{"compound": "rhenium aluminum germanide (ReAlGe)", "space_group": "P4/nmm, tetragonal", "method": "r²SCAN+rVV10", "G [GPa]": 164, "E-modulus [GPa]": 391}